Simulation summary

According to r²SCAN+rVV10, orthorhombic rubidium strontium arsenide (Rb4SrAs2) (#62) has a formation enthalpy of -0.6 eV atom⁻¹.

At the r²SCAN+D4 level, monoclinic trichlorosulfonium hexachloroantimonate (#12) shows a formation enthalpy of -0.7 eV atom⁻¹.

According to vdW-DF3-opt2, rhombohedral GeAs2Te4 (#160) has a formation enthalpy of 0.0 eV atom⁻¹.

At the r²SCAN level, orthorhombic uranium molybdenum carbide (UMoC2) (#62) shows a formation enthalpy of -0.4 eV atom⁻¹.

At the r²SCAN level, tetragonal barium iridium phosphide (BaIr2P2) (#139) shows a formation enthalpy of -1.0 eV atom⁻¹.

At the r²SCAN level, rhombohedral PdBa8Te5O24 (#160) shows a formation enthalpy of -2.1 eV atom⁻¹.

According to r²SCAN, tetragonal V-Mo-Mn compound VMoMn (#107) has a formation enthalpy of 0.0 eV atom⁻¹.

At the r²SCAN level, orthorhombic MoMgLi6O6F2 (#71) shows a formation enthalpy of -2.6 eV atom⁻¹.

At the r²SCAN level, OsBr2Cl2 (P-31m) shows a formation enthalpy of -0.4 eV atom⁻¹.

According to r²SCAN+rVV10, monoclinic Sb2AsTe2 (#12) has a formation enthalpy of 0.0 eV atom⁻¹.

At the PBE level, tetragonal K-Mn-Sn compound KMnSn (#129) shows a formation enthalpy of 0.1 eV atom⁻¹.

At the r²SCAN+rVV10 level, orthorhombic MgSrGeF6 (#31) shows a formation enthalpy of -3.4 eV atom⁻¹.

According to r²SCAN, monoclinic CsHP2O6 (#5) has a formation enthalpy of -2.2 eV atom⁻¹.

According to HSEsol, trigonal strontium copper thorium telluride (SrCu2ThTe4) (#164) has a formation enthalpy of -1.0 eV atom⁻¹.

According to r²SCAN+rVV10, cubic potassium copper chromium fluoride (K2CuCrF6) (#225) has a formation enthalpy of -2.8 eV atom⁻¹.

At the r²SCAN level, KGdPdO3 (C2/m) shows a formation enthalpy of -2.2 eV atom⁻¹.

At the r²SCAN level, hexagonal Ag-In-Sn compound Ag4In3Sn2 (#194) shows a formation enthalpy of 0.0 eV atom⁻¹.

At the r²SCAN level, rhombohedral potassium strontium niobium oxide (KSr3NbO6) (#167) shows a formation enthalpy of -2.9 eV atom⁻¹.

At the r²SCAN+rVV10 level, triclinic H2BAsO5 (#1) shows a formation enthalpy of -1.5 eV atom⁻¹.

At the r²SCAN+rVV10 level, IrSi3As3 (Cm) shows a formation enthalpy of -0.4 eV atom⁻¹.

At the r²SCAN level, hexagonal cesium cobalt sulfide (Cs3CoS3) (#176) shows a formation enthalpy of -1.1 eV atom⁻¹.

According to r²SCAN, Ba(N3)Cl (P21/m) has a formation enthalpy of -1.1 eV atom⁻¹.

At the PBEsol level, rhombohedral lanthanum chromium boride (LaCr12B6) (#166) shows a formation enthalpy of -0.1 eV atom⁻¹.

According to r²SCAN, Li2Zn3 (P4132) has a formation enthalpy of -0.1 eV atom⁻¹.

At the PBEsol level, Sr2LuGaO5 (Ima2) shows a formation enthalpy of -2.8 eV atom⁻¹.

According to r²SCAN+rVV10, Cs5SeI3 (P63/mcm) has a formation enthalpy of -1.6 eV atom⁻¹.

According to r²SCAN, trigonal BiGeOsO6 (#149) has a formation enthalpy of -1.4 eV atom⁻¹.

At the r²SCAN level, tetragonal rubidium copper zirconium sulfide (Rb2Cu2ZrS4) (#132) shows a formation enthalpy of -1.2 eV atom⁻¹.

According to r²SCANh, tetragonal NbCs2SCl5 (#107) has a formation enthalpy of -1.9 eV atom⁻¹.

At the r²SCAN+rVV10 level, tetragonal cesium manganese antimonide (CsMnSb) (#129) shows a formation enthalpy of -0.5 eV atom⁻¹.

At the r²SCAN+rVV10 level, orthorhombic lutetium aluminum selenide (LuAlSe3) (#62) shows a formation enthalpy of -1.5 eV atom⁻¹.

At the r²SCAN+U level, Fe2CrSbO6 (P1) shows a formation enthalpy of -1.8 eV atom⁻¹.